Calculations on the aqueous equilibrium [Zn(H2O)6]²⁺ + N2H4 ⇌ [Zn(N2H4)(H2O)5]²⁺ + H2O (ligand, in any protonation state: hydrazine) with PBE0-D3(BJ)/SMD//B3LYP-D4 with 12 explicit outer waters (remark: the same calculation in ωB97M-V/SMD missed its lab check; the method's mean absolute error on like measurements is 2.2 log units) yield a lg K for complex formation at 25 °C of 0.3.
With PBE0-D3(BJ)/SMD//B3LYP-D4 with 12 explicit outer waters, we obtain for the formation of [Al(NO$_{2}$)(H$_{2}$O)$_{5}$]²⁺ from [Al(H$_{2}$O)$_{6}$]³⁺ and NO$_{2}$⁻ in aqueous solution with release of H$_{2}$O (ligand, in any protonation state: nitrite) (remark: the same calculation in ωB97M-V/SMD missed its lab check; the method's mean absolute error on like measurements is 2.2 log units) a lg K for complex formation at 25 °C of 2.1.
With ωB97M-V/C-PCM//B3LYP-D4 with no outer waters, we obtain for the aqueous equilibrium [Cu(H2O)6]²⁺ + C6H5N3 ⇌ [Cu(C6H5N3)(H2O)5]²⁺ + H2O (ligand, in any protonation state: benzotriazole) (remark: the same calculation in ωB97M-V/SMD missed its lab check; a structure keeps a stray imaginary mode) a lg K for complex formation at 25 °C of 2.9.
With r2SCAN-D4/SMD//B3LYP-D4 with no outer waters, we obtain for the aqueous equilibrium [In(H2O)6]³⁺ + C2H3O3⁻ ⇌ [In(C2H3O3)(H2O)4]²⁺ + 2 H2O (ligand, in any protonation state: glycolate) (remark: the same calculation in ωB97M-V/SMD missed its lab check; the method's mean absolute error on like measurements is 8.8 log units) a lg K for complex formation at 25 °C of 9.8.
With PBE0-D3(BJ)/SMD//B3LYP-D4 with no outer waters, we obtain for the aqueous equilibrium [Cu(SO4)(H2O)3]⁻ + SO4²⁻ ⇌ [Cu(SO4)2]³⁻ + 3 H2O (ligand, in any protonation state: sulfate) (remark: the same calculation in ωB97M-V/SMD missed its lab check; the method's mean absolute error on like measurements is 8.8 log units) a lg K for complex formation at 25 °C of 5.0.
Calculations on the reaction [Y(H$_{2}$O)$_{8}$]³⁺ + C$_{3}$H$_{2}$O$_{4}$²⁻ ⇌ [Y(C$_{3}$H$_{2}$O$_{4}$)(H$_{2}$O)$_{5}$]⁺ + 3 H$_{2}$O in aqueous solution (ligand, in any protonation state: malonate) with ωB97M-V/C-PCM//B3LYP-D4 with no outer waters (remark: the same calculation in ωB97M-V/SMD missed its lab check) yield a lg K for complex formation at 25 °C of 22.8.
With r2SCAN-D4/SMD//B3LYP-D4 with no outer waters, we obtain for the aqueous equilibrium [Fe(H2O)6]²⁺ + CH2N5⁻ ⇌ [Fe(CH2N5)(H2O)5]⁺ + H2O (ligand, in any protonation state: 5-aminotetrazolate) (remark: the same calculation in ωB97M-V/SMD missed its lab check; the method's mean absolute error on like measurements is 8.8 log units) a lg K for complex formation at 25 °C of 5.5.
With LC-ωPBE-D3(BJ)/SMD//B3LYP-D4 with no outer waters, we obtain for the aqueous equilibrium [Pb(H2O)6]²⁺ + C2H6O7P2²⁻ ⇌ [Pb(C2H6O7P2)(H2O)3] + 3 H2O (ligand, in any protonation state: 1-hydroxyethane-1,1-diphosphonate) (remark: the same calculation in ωB97M-V/SMD missed its lab check; the method's mean absolute error on like measurements is 8.8 log units) a lg K for complex formation at 25 °C of 15.7.
With r2SCAN-D4/SMD//B3LYP-D4 with no outer waters, we obtain for the aqueous equilibrium [Fe(H2O)6]³⁺ + C4H4O6²⁻ ⇌ [Fe(C4H4O6)(H2O)4]⁺ + 2 H2O (ligand, in any protonation state: L-tartrate) (remark: the same calculation in ωB97M-V/SMD missed its lab check; the method's mean absolute error on like measurements is 8.8 log units) a lg K for complex formation at 25 °C of 26.2.
Calculations on the anation of aqueous [Ni(H$_{2}$O)$_{6}$]²⁺ by Br⁻ yielding [NiBr(H$_{2}$O)$_{5}$]⁺ + H$_{2}$O with PBE0-D3(BJ)/SMD//B3LYP-D4 with no outer waters (remark: the same calculation in ωB97M-V/SMD missed its lab check; the method's mean absolute error on like measurements is 8.8 log units) yield a lg K for complex formation at 25 °C of 7.2.
Calculations on the aqueous equilibrium [ZnF2(H2O)4] + F⁻ ⇌ [ZnF3(H2O)2]⁻ + 2 H2O with ωB97M-V/C-PCM//B3LYP-D4 with no outer waters (remark: the same calculation in ωB97M-V/SMD missed its lab check) yield a lg K for complex formation at 25 °C of 11.3.
With PBE0-D3(BJ)/SMD//B3LYP-D4 with no outer waters, we obtain for the aqueous equilibrium [HfF4(H2O)2] + F⁻ ⇌ [HfF5(H2O)2]⁻ (remark: the same calculation in ωB97M-V/SMD missed its lab check; the method's mean absolute error on like measurements is 8.8 log units) a lg K for complex formation at 25 °C of 14.0.